Simulation summary

According to r2SCAN meta-GGA, IrAg2Zn5 intermetallic (I4/mmm) has a small-sphere absorption in water over the 400–700 nm range of 21 μm²/μm³ and a small-sphere absorption in water over the 700–1350 nm range of 3.9 μm²/μm³.
According to r2SCAN meta-GGA, Zr5Pb3 (P63/mcm) has a small-sphere absorption in water over the 400–700 nm range of 15 μm²/μm³ and a small-sphere absorption in water over the 700–1350 nm range of 4.4 μm²/μm³.
At the r2SCAN meta-GGA level, ScMgInSn intermetallic (Pmmm) shows a small-sphere absorption in water over the 400–700 nm range of 16 μm²/μm³ and a small-sphere absorption in water over the 700–1350 nm range of 4.7 μm²/μm³.
According to r2SCAN meta-GGA, Ni8ZnSi2 (C2/m) has a small-sphere absorption in water over the 400–700 nm range of 22 μm²/μm³ and a small-sphere absorption in water over the 700–1350 nm range of 4.8 μm²/μm³.
According to r2SCAN meta-GGA, lanthanum gold aluminum silicide (La2Au4AlSi3) (P-4m2) has a small-sphere absorption in water over the 400–700 nm range of 14 μm²/μm³ and a small-sphere absorption in water over the 700–1350 nm range of 7.8 μm²/μm³.
According to r2SCAN meta-GGA, Ca4Rh intermetallic (Pm-3m) has a small-sphere absorption in water over the 400–700 nm range of 39 μm²/μm³ and a small-sphere absorption in water over the 700–1350 nm range of 8.1 μm²/μm³.
According to r2SCAN+rVV10, calcium lanthanum bismuth oxide (CaLaBiO) (P4/nmm) has a small-sphere absorption in water over the 400–700 nm range of 5.6 μm²/μm³ and a small-sphere absorption in water over the 700–1350 nm range of 2.0 μm²/μm³.
According to r2SCAN meta-GGA, LaPtCuGa5 intermetallic (Imm2) has a small-sphere absorption in water over the 400–700 nm range of 13 μm²/μm³ and a small-sphere absorption in water over the 700–1350 nm range of 4.3 μm²/μm³.
At the r2SCAN meta-GGA level, NiRh4Zn5 intermetallic (P4/mmm) shows a small-sphere absorption in water over the 400–700 nm range of 20 μm²/μm³ and a small-sphere absorption in water over the 700–1350 nm range of 6.7 μm²/μm³.
According to r2SCAN meta-GGA, MoAl5 (P6322) has a small-sphere absorption in water over the 400–700 nm range of 6.7 μm²/μm³ and a small-sphere absorption in water over the 700–1350 nm range of 2.7 μm²/μm³.
According to r2SCAN meta-GGA, Mg2Ag7Zn2 intermetallic (Imm2) has a small-sphere absorption in water over the 400–700 nm range of 19 μm²/μm³ and a small-sphere absorption in water over the 700–1350 nm range of 1.4 μm²/μm³.
At the r2SCAN meta-GGA level, YMg2Pd9 intermetallic (R-3m) shows a small-sphere absorption in water over the 400–700 nm range of 19 μm²/μm³ and a small-sphere absorption in water over the 700–1350 nm range of 4.4 μm²/μm³.
According to r2SCAN meta-GGA, TaAl2 intermetallic (Pnma) has a small-sphere absorption in water over the 400–700 nm range of 12 μm²/μm³ and a small-sphere absorption in water over the 700–1350 nm range of 4.8 μm²/μm³.
According to r2SCAN meta-GGA, strontium rhodium oxide (Sr3Rh2O7) (I4/mmm) has a small-sphere absorption in water over the 400–700 nm range of 19 μm²/μm³ and a small-sphere absorption in water over the 700–1350 nm range of 15 μm²/μm³.
According to r2SCAN+rVV10, lanthanum indium telluride (La2InTe) (Pmmm) has a small-sphere absorption in water over the 400–700 nm range of 23 μm²/μm³ and a small-sphere absorption in water over the 700–1350 nm range of 11 μm²/μm³.
According to r2SCAN meta-GGA, Nb6PdSn intermetallic (Cmmm) has a small-sphere absorption in water over the 400–700 nm range of 11 μm²/μm³ and a small-sphere absorption in water over the 700–1350 nm range of 3.6 μm²/μm³.